DFT results

crystal, case, theory, remark, average inverse relaxation time for phonon-defect scattering at 2 THz (force-constant change ΔK only) [ns⁻¹], average inverse relaxation time for phonon-defect scattering at 3 THz (force-constant change ΔK only) [ns⁻¹], average inverse relaxation time for phonon-defect scattering at 4 THz (force-constant change ΔK only) [ns⁻¹], average inverse relaxation time for phonon-defect scattering at 6 THz (force-constant change ΔK only) [ns⁻¹], average inverse relaxation time for phonon-defect scattering at 8 THz (force-constant change ΔK only) [ns⁻¹], average inverse relaxation time for phonon-defect scattering at 12 THz (force-constant change ΔK only) [ns⁻¹]
beta-silicon carbide, "point defect Be_{C}, neutral defect with 2 unpaired electrons, concentration 1 × 10²⁰ cm⁻³", r2SCAN + T-matrix and Boltzmann transport, this method missed its lab check; leaves out scattering by the defect's spin or reorientation, 1.6, 14, 120, 240, 200, 120